Simulation summary

Calculations on BaSr2Pd2 in #36 with r2SCAN+rVV10 yield a shear modulus of 10.4 GPa, a Young's modulus of 27.5 GPa, a Poisson ratio of 0.33, a density of 5.18 g/cm³, a hydrostatic bulk modulus of 26.3 GPa and a universal anisotropy index of 2.0.